Li2PrGe2 (space group I4/mmm) | r2SCAN | formation energy per atom -0.66 eV atom⁻¹